Computed values

crystal, symmetry, functional, remark, formation energy referenced to the P3m1 phases of Ga2AsSb and Al2AsSb [meV atom⁻¹]
monoclinic AlGaAsSb, Pm, PBEsol+D3(BJ), doubtful: it includes the strain energy of another functional's geometry, 4.534